Calculated properties

the gas-phase dissociative ionization e⁻ + ReOCl2 → ReOCl + Cl⁺ + 2 e⁻ was studied in ωB97M-V//ωB97X-D3(BJ) (remark: not checked against measurements), where its thermochemical threshold E_th(0 K) equals 17.29 eV. Within CCSD(T)//ωB97X-D3(BJ), the gas-phase ion-pair formation e⁻ + SnCl2(NCMe) → SnCl(NCMe)⁺ + Cl⁻ + e⁻ (NCMe: acetonitrile) (remark: not checked against measurements) is found to have a thermochemical threshold E_th(0 K) of 6.44 eV. Within r²SCAN-D4//ωB97X-D3(BJ), the gas-phase dissociative electron attachment e⁻ + PCl2(NHMe) → PCl2⁻ + NHMe (remark: not checked against measurements) is found to have a thermochemical threshold E_th(0 K) of 1.61 eV. the gas-phase dissociative electron attachment e⁻ + SeH(OEt) → SeH + OEt⁻ was studied in r²SCAN-D4//ωB97X-D3(BJ) (remark: not checked against measurements), where its thermochemical threshold E_th(0 K) equals 0.46 eV. the gas-phase ion-pair formation e⁻ + Zn(OiPr)2 → Zn(OiPr)⁻ + OiPr⁺ (rearranged) + e⁻ was studied in ωB97M-V//ωB97X-D3(BJ) (remark: not checked against measurements), where its thermochemical threshold E_th(0 K) equals 7.48 eV. Within ωB97M-V//ωB97X-D3(BJ), the gas-phase dissociative ionization e⁻ + SrBr → Sr + Br⁺ + 2 e⁻ (remark: not checked against measurements) is found to have a thermochemical threshold E_th(0 K) of 15.18 eV. Within B2GP-PLYP-D3(BJ)//ωB97X-D3(BJ), the gas-phase dissociative electron attachment e⁻ + PhOMe → C7H7O (SMILES [CH2]Oc1ccccc1) + H⁻ (parent molecule: anisole) (remark: not checked against measurements) is found to have a thermochemical threshold E_th(0 K) of 3.54 eV. the gas-phase dissociative electron attachment e⁻ + MeCHO → CH2CHO + H⁻ (parent molecule: acetaldehyde) was studied in B2GP-PLYP-D3(BJ)//ωB97X-D3(BJ) (remark: not checked against measurements), where its thermochemical threshold E_th(0 K) equals 3.50 eV. Within B2GP-PLYP-D3(BJ)//ωB97X-D3(BJ), the gas-phase dissociative ionization e⁻ + MoO2Cl(NEt2) → MoO2(NEt2)⁺ + Cl + 2 e⁻ (remark: not checked against measurements) is found to have a thermochemical threshold E_th(0 K) of 12.01 eV. the gas-phase DEA pathway of SnCl3(NiPr2) with SnCl3⁻ as the ionic fragment and NiPr2 as the neutral fragment was studied in ωB97M-V//ωB97X-D3(BJ) (remark: not checked against measurements), where its thermochemical threshold E_th(0 K) equals -1.54 eV. the gas-phase ion-pair formation e⁻ + TaCl4(StBu) → TaCl3(StBu)⁺ + Cl⁻ + e⁻ was studied in B2GP-PLYP-D3(BJ)//ωB97X-D3(BJ) (remark: not checked against measurements), where its thermochemical threshold E_th(0 K) equals 6.61 eV. the gas-phase DEA pathway of SnCl3(OH) with SnCl3⁻ as the ionic fragment and OH as the neutral fragment was studied in CCSD(T)//ωB97X-D3(BJ) (remark: not checked against measurements), where its thermochemical threshold E_th(0 K) equals -0.41 eV. Within ωB97M-V//ωB97X-D3(BJ), the gas-phase EI fragmentation pathway SiH3(CF3) + e⁻ → [SiH3]⁺ + CF3 + 2e⁻ (remark: not checked against measurements) is found to have a thermochemical threshold E_th(0 K) of 11.70 eV. Within B2GP-PLYP-D3(BJ)//ωB97X-D3(BJ), the gas-phase EI fragmentation pathway TeCl(SH) + e⁻ → [TeCl]⁺ + SH + 2e⁻ (remark: not checked against measurements) is found to have a thermochemical threshold E_th(0 K) of 10.99 eV. Within CCSD(T)//ωB97X-D3(BJ), electron-impact ion-pair formation of Lu⁺ and H⁻ from gas-phase LuH (remark: not checked against measurements) is found to have a thermochemical threshold E_th(0 K) of 7.64 eV. the gas-phase dissociative electron attachment e⁻ + PbO2 → PbO + O⁻ was studied in r²SCAN-D4//ωB97X-D3(BJ) (remark: not checked against measurements), where its thermochemical threshold E_th(0 K) equals 0.40 eV. Within CCSD(T)//ωB97X-D3(BJ), the gas-phase ion-pair formation e⁻ + InMe2(OH2) → InMe2⁻ + H2O⁺ + e⁻ (remark: not checked against measurements) is found to have a thermochemical threshold E_th(0 K) of 11.51 eV. the gas-phase EI fragmentation pathway CrO(OH) + e⁻ → [CrO]⁺ + OH + 2e⁻ was studied in r²SCAN-D4//ωB97X-D3(BJ) (remark: not checked against measurements), where its thermochemical threshold E_th(0 K) equals 12.98 eV. Within PBE0-D3(BJ)//ωB97X-D3(BJ), the gas-phase dissociative ionization e⁻ + ReO(NMe2) → ReO + NMe2⁺ + 2 e⁻ (remark: not checked against measurements; a ground state's spin is unsure; lacks the spin-orbit correction; the ion is taken intact, though it has a lower isomer) is found to have a thermochemical threshold E_th(0 K) of 12.63 eV. the gas-phase dissociative electron attachment e⁻ + InMe(SMe) → In(SMe)⁻ + CH3 was studied in r²SCAN-D4//ωB97X-D3(BJ) (remark: not checked against measurements), where its thermochemical threshold E_th(0 K) equals 0.25 eV. Within r²SCAN-D4//ωB97X-D3(BJ), the gas-phase ion-pair formation e⁻ + SiMe2F2 → SiMe2F⁺ + F⁻ + e⁻ (remark: not checked against measurements) is found to have a thermochemical threshold E_th(0 K) of 10.42 eV. the gas-phase dissociative ionization e⁻ + MoEtCl → MoCl⁺ + C2H5 + 2 e⁻ was studied in CCSD(T)//ωB97X-D3(BJ) (remark: not checked against measurements), where its thermochemical threshold E_th(0 K) equals 10.70 eV. Within r²SCAN-D4//ωB97X-D3(BJ), the gas-phase dissociative electron attachment e⁻ + HfCl3(OEt) → HfCl3 + OEt⁻ (remark: not checked against measurements) is found to have a thermochemical threshold E_th(0 K) of 3.69 eV. the gas-phase DEA reaction MoOCl(OH) + e⁻ → MoCl(OH)⁻ + O was studied in ωB97M-V//ωB97X-D3(BJ) (remark: not checked against measurements), where its thermochemical threshold E_th(0 K) equals 5.15 eV.